r2SCAN+U+rVV10 predicts that KSrMnBr5 (C2/c) has a hole effective mass at 4° from [101] of 2.0 m_e, a hole effective mass at 2° from [101̄] of 3.9 m_e and a hole effective mass along b of 4.0 m_e.